Calculated properties

According to DFT (LDA), NiCuAl3 (P3m1, no. 156) has a density of states within about 0.2 eV of the Fermi level of 0.197 states/eV per atom.

At the DFT-PBEsol level, the (100) surface of tetragonal rutile VO2 (d_slab = 6.8 Å) shows a density of states within about 0.2 eV of the Fermi level of 0.428 states/eV per atom and a spin polarisation near the Fermi level of 74.57 %.

According to vdW-DF-C09, the (110) surface of Pd (Fm-3m, no. 225) (d_slab = 16.4 Å) has a density of states within about 0.2 eV of the Fermi level of 2.192 states/eV per atom.

At the DFT-PBEsol level, the (010) surface of TiNb2CN2 (Imm2, no. 44) (d_slab = 6.5 Å) shows a density of states within about 0.2 eV of the Fermi level of 0.387 states/eV per atom.